Calculated properties

| formula | space group | theory | avg. NN distance at the As site (7 neighbors) [Å] |
|---|---|---|---|
| barium strontium arsenide (BaSr$_{2}$As$_{2}$) | P$\bar{3}$m1 | DFT-HSE06 | 3.305 |